compound	case	theory	remark	defect-induced increase in the s-electron population of the atom's sphere
InGaZnO4 in the amorphous state	In atom (with a share of the trapped electrons; neighbours O at 2.08, 2.12 and 2.30 Å; nearest metal Zn at 2.50 Å; 2.98 Å from the defect) at an O vacancy holding one H (charge -1; as H on metal; the missing O was bonded to 1 In and 3 Zn; nearest metals Zn at 1.7 Å, Zn at 1.9 Å, Zn at 2.6 Å, In at 3.1 Å and Ga at 3.3 Å)	r²SCAN	a learned potential made the glass; metals trap two of the electrons, and in HSE06 such forms are almost never as stable as charge +1	0.22